{"formula": "InAlP2 (P-4m2) with Sn on 12.5% of the In sites (1.4×10²¹ cm⁻³)", "case": "ordered alloy, periodic array of neutral dopants, at the undoped r2SCAN lattice, no spin-orbit coupling", "xc": "HSE06 on r2SCAN geometries", "remark": "not checked against measurements; one dopant per cell can't show mixed charge states", "n/ND": 1}
{"formula": "monoclinic β-Ga2O3 (C2/m) with 1.67% of the Ga atoms replaced by Nb (6.3×10²⁰ cm⁻³)", "case": "neutral dopant in a periodic supercell, site coordinated by 6 O, undoped r2SCAN lattice parameters, Cs site symmetry, without SOC", "xc": "TASK on r2SCAN geometries", "remark": "not checked against measurements; one dopant per cell can't show mixed charge states; dopant states pin the Fermi level, so the carrier count is an estimate", "n/ND": 0.48}
{"formula": "cubic BN (F-43m) with Sn on 6.25% of the B sites (5.3×10²¹ cm⁻³)", "case": "periodic array of neutral dopants, at the undoped r2SCAN lattice, no spin-orbit coupling", "xc": "LAK on r2SCAN geometries", "remark": "not checked against measurements", "n/ND": 1}
{"formula": "Zn2SnO4 (P4122) with Ga on 12.5% of the Zn sites (3.1×10²¹ cm⁻³)", "case": "periodic array of neutral dopants, site beside 6 O, at the undoped r2SCAN lattice, site symmetry 2, no spin-orbit coupling", "xc": "TASK on r2SCAN geometries", "remark": "not checked against measurements; another form is close in energy, and other methods may prefer it", "n/ND": 1}
{"formula": "crystalline InGaZnO4 (R3m) containing 4.9×10²⁰ cm⁻³ of substitutional W on 4% of the In positions", "case": "Ga–Zn layer-segregated crystal, periodically repeated neutral dopant, fixed undoped r2SCAN cell, 3m-symmetric site, no spin–orbit coupling", "xc": "r²SCAN", "remark": "not checked against measurements; one dopant per cell can't show mixed charge states; dopant states pin the Fermi level, so the carrier count is an estimate", "n/ND": 0.72}
{"formula": "ZnO (P63mc) with As on 1.39% of the Zn sites (5.9×10²⁰ cm⁻³)", "case": "periodic array of neutral dopants, at the undoped r2SCAN lattice, site symmetry m, no spin-orbit coupling", "xc": "r²SCAN", "remark": "not checked against measurements; another form is close in energy, and other methods may prefer it; one dopant per cell can't show mixed charge states", "n/ND": 1}
{"formula": "crystalline InGaZnO4 (R3m) containing 7.7×10²⁰ cm⁻³ of substitutional Y on 6.25% of the Zn positions", "case": "Ga/Zn layer-ordered crystal, periodic neutral dopants, pristine r2SCAN cell, no SOC", "xc": "LAK on r2SCAN geometries", "remark": "not checked against measurements", "n/ND": 1}
{"formula": "crystalline InGaZnO4 (R3m) containing 4.9×10²⁰ cm⁻³ of substitutional Ti on 4% of the Zn positions", "case": "Ga/Zn layer-ordered crystal, periodic neutral dopants, pristine r2SCAN cell, no SOC", "xc": "TASK on r2SCAN geometries", "remark": "not checked against measurements", "n/ND": 2}